First-principles data

* the reaction HCHO* → CH2* + O* on Mo(110) precovered with 8.9 Cl per nm², 1.12 nm² cell: harmonic transition-state theory on RPBE//rev-vdW-DF2 (remark: the layer rearranges into a higher form than its reference, and a lower one may exist; any barrier to entering the layer is left out) log10 of the reaction probability per collision from the gas (300 °C, if the layer doesn't block it) -15.3
* reaction AlH3(N(CH3)3)* → AlH2(N(CH3)3)* + H* on Rh(111) precovered with 1.9 acac per nm², 1.57 nm² cell, acac: acetylacetonate: harmonic transition-state theory on rev-vdW-DF2 (remark: this method missed its lab check on clean surfaces' barriers; may be too fast, as any rise to the separated fragments isn't counted) log10 of the reaction probability per collision from the gas (300 °C, if the layer doesn't block it) 0.0